DFT results

Task: estimate the DFT-r2SCAN result for hexagonal SnCe [P6<sub>3</sub>/mmc].
Answer: average Fermi velocity 0.319 10⁵ m/s